| formula | space group | functional | P-wave velocity [km/s] | transverse sound velocity vt [km/s] | Debye temperature θD [K] |
|---|---|---|---|---|---|
| CuV₂S₄ (copper vanadium sulfide) | Fd3̄m, No. 227 | BLYP | 5.71 | 2.98 | 378 |